We ran r2SCAN on CaCu2Al2 (space group I4/mmm) and found that its density ρ is 4.15 g/cm^3, its cohesion energy is 3.70 eV atom⁻¹ and its total density of states (TDOS) at E_F is 0.477 per eV per atom.

When trigonal Bi₂SeS₂ (space group #164) is calculated with r2SCAN+rVV10, the density ρ is 6.77 g/cm^3 and the cohesion energy is 3.20 eV atom⁻¹.

We ran r2SCAN on tetragonal Pt₂MgCa (space group #123) and found that its density ρ is 10.55 g/cm^3, its energy above the convex hull of competing phases is 96 meV per atom, its cohesion energy is 4.64 eV atom⁻¹ and its total density of states (TDOS) at E_F is 0.32 per eV per atom.

We ran r2SCAN+rVV10 on hexagonal TaInS₂ (space group #187) and found that its density ρ is 7.29 g/cm^3, its energy above the convex hull of competing phases is -42 meV per atom, its cohesion energy is 5.31 eV atom⁻¹ and its total density of states (TDOS) at E_F is 0.33 per eV per atom.

We ran r2SCAN on hexagonal ZnNaP (space group #194) and found that its density ρ is 3.32 g/cm^3, its energy above the convex hull of competing phases is -104 meV per atom and its cohesion energy is 2.53 eV atom⁻¹.

When trigonal LiB₂F₇ (space group #143) is calculated with r2SCAN, the density ρ is 2.07 g/cm^3, the energy above the convex hull of competing phases is 30 meV per atom and the cohesion energy is 5.08 eV atom⁻¹.

When tetragonal Pt₅IrTaTi (space group #123) is calculated with r2SCAN, the density ρ is 19.06 g/cm^3, the energy above the convex hull of competing phases is 47 meV per atom, the cohesion energy is 6.82 eV atom⁻¹ and the total density of states (TDOS) at E_F is 0.25 per eV per atom.

When orthorhombic OsMo₂ (space group #63) is calculated with r2SCAN, the density ρ is 13.85 g/cm^3, the cohesion energy is 6.24 eV atom⁻¹ and the total density of states (TDOS) at E_F is 1.091 per eV per atom.